Computed values

- SrPdCdGa2 (P4/nmm), (110) surface, 4.4 Å film: revPBE (remark: doubtful) electronic density of states near the Fermi level (within about 0.2 eV) 0.710 states/eV per atom
- phi-AgIn2 (101) surface, 11.1 Å slab: r²SCAN (remark: doubtful) electronic density of states near the Fermi level (within about 0.2 eV) 0.355 states/eV per atom
- CdI2-type iron(II) iodide, ultrathin sheet, 2 layers thick: LDA (VWN) (remark: not the ground state) electronic density of states near the Fermi level (within about 0.2 eV) 1.270 states/eV per atom, spin polarization near the Fermi level -97.58 %, max. atomic spin moment ms 3.394 μB
- MnHgSeTe (P3m1): LDA (remark: not the ground state) electronic density of states near the Fermi level (within about 0.2 eV) 0.111 states/eV per atom, spin polarization near the Fermi level 20.25 %, max. atomic spin moment ms 4.670 μB